{"formula": "Cd3HgS3Se", "sg": "No. 123", "xc": "r2SCAN", "reflectance at 589 nm [%]": 28.75, "refractive index at 589 nm": 3.285, "refractive index at 193 nm": 1.435, "extinction coefficient at 193 nm": 1.783}
{"formula": "Cu2CdSnS4", "sg": "Pmm2", "case": "on the lattice of Cu2CdSnSe4", "xc": "PBEsol", "reflectance at 589 nm [%]": 20.52, "refractive index at 589 nm": 2.343, "extinction coefficient at 589 nm": 0.784, "refractive index at 193 nm": 1.883, "extinction coefficient at 193 nm": 1.699}
{"formula": "AlAsSiS", "sg": "P3m1", "case": "+0.5% biaxial strain in the (0001) plane", "xc": "HSE06+BSE", "reflectance at 589 nm [%]": 26.84, "refractive index at 589 nm": 3.150}
{"formula": "KAgCl3", "sg": "No. 167", "case": "starting from the R3c structure", "xc": "PBEsol", "remark": "doubtful: two programs disagree under PBEsol", "reflectance at 589 nm [%]": 20.75}
{"formula": "SbTeSe3", "sg": "No. 11", "xc": "PBEsol+D3", "reflectance at 589 nm [%]": 42.19, "refractive index at 589 nm": 2.947, "extinction coefficient at 589 nm": 2.194, "refractive index at 193 nm": 1.128, "extinction coefficient at 193 nm": 1.515}
{"formula": "Ga2AlF6", "sg": "No. 12", "xc": "PBEsol", "remark": "doubtful: the result may have an error that comes from the set-up or the analysis", "reflectance at 589 nm [%]": 4.066, "refractive index at 589 nm": 1.504, "extinction coefficient at 589 nm": 0.031}
{"formula": "Mg2AgO6Br", "sg": "No. 146", "case": "lattice fixed to that of Mg2AgO6I", "xc": "PBEsol", "reflectance at 589 nm [%]": 26.70, "refractive index at 589 nm": 2.772, "extinction coefficient at 589 nm": 0.947, "refractive index at 193 nm": 0.884, "extinction coefficient at 193 nm": 1.480}
{"formula": "V5Ru4Pt", "sg": "No. 123", "xc": "r2SCAN", "reflectance at 589 nm [%]": 56.83, "refractive index at 589 nm": 3.661, "extinction coefficient at 589 nm": 3.492, "refractive index at 193 nm": 0.923, "extinction coefficient at 193 nm": 2.710}